Simulation summary

Formula & System & Theory & Remark & Result \\
\hline
hydroxylated (101) surface of α-cristobalite SiO$_{2}$, 4.9 OH nm⁻², all single silanols & reaction O-Ni(C5H5)* + H2O → O-Ni(OH)* + CpH (co-reactant's ligand exchange; following O-H* + NiCp2 → O-Ni(C5H5)* + CpH; the grafted Ni is bonded to one O of the surface), 1.63 nm² slab cell & RPBE//r2SCAN+rVV10 & r2SCAN+rVV10 missed its lab check on barriers; a higher saddle may lie on the way & activation energy from the adsorbed state 1.49 eV; apparent barrier referenced to separated reactants 1.28 eV; barrier for the back reaction of the adsorbed products 0.44 eV; effective energy barrier including the desorption step (largest climb from any state to any later state) 1.49 eV \\
H/Ge(111) & reaction GaCl3(g) + H* → GaCl2* + HCl(g) (exchange with a surface group; the two bonds swap partners) at a surface Ge atom, 1.25 nm² slab cell & ωB97M-V//r2SCAN+rVV10 & not checked against measurements & activation energy from the adsorbed state 1.40 eV; apparent barrier referenced to separated reactants 0.79 eV; barrier for the back reaction of the adsorbed products 1.06 eV \\